{"compound": "Lu-substituted wurtzite AlN (8.33% cation-site substitution)", "system": "0 GPa, Al₄₄Lu₄N₄₈ quasirandom supercell, single configuration", "method": "r2SCAN meta-GGA", "clamped static relative permittivity perpendicular to the c axis": 8.20, "low-frequency dielectric constant for E ∥ c, clamped cell": 9.95}
{"compound": "Sb-substituted wurtzite GaN (25% cation-site substitution)", "system": "0 GPa, Ga₃₆Sb₁₂N₄₈ quasirandom supercell, single configuration", "method": "r2SCAN+rVV10", "remark": "not checked against measurements", "clamped static relative permittivity perpendicular to the c axis": 21.72, "low-frequency dielectric constant for E ∥ c, clamped cell": 18.76}
{"compound": "Sc-substituted wurtzite GaN (8.33% cation-site substitution)", "system": "0 GPa, Ga₄₄Sc₄N₄₈ quasirandom supercell, single configuration", "method": "r2SCAN+rVV10", "remark": "not checked against measurements", "clamped static relative permittivity perpendicular to the c axis": 9.84, "low-frequency dielectric constant for E ∥ c, clamped cell": 11.10}
{"compound": "hexagonal wurtzite ZnO", "system": "(0001)-oriented film, -3% biaxial strain", "method": "r2SCAN meta-GGA", "remark": "not checked against measurements", "clamped static relative permittivity perpendicular to the c axis": 8.42, "low-frequency dielectric constant for E ∥ c, clamped cell": 9.05}